[PBEsol] one adsorbed ruthenium atom on the (10-10) surface of Ru (remark: functionals disagree on its spin): d_min(adatom–Ru) at the saddle point of the lowest-energy hopping path = 2.28 Å, h_TS of the easiest hop (zero at the clean surface's outermost atom) = 1.43 Å, Bader charge in the transition state (TS) of the easiest hop = -0.05 e, unsigned Hirshfeld spin moment of the adatom in the transition state for the easiest hop = 0.00 Bohr magnetons